DFT results

VAu3 intermetallic in #123 / HSE06 (remark: not the ground state; doubtful) / B_0: 163 GPa
HgZnS2 in P3m1 / Stillinger-Weber (force field) / B_0: 86 GPa
strontium yttrium silver telluride Sr2YAgTe4 in #10 / PBEsol / B_0: 45 GPa
SrSnSO6 in P312 / SevenNet-l3i5+D3(BJ) (machine-learned potential) / B_0: 108 GPa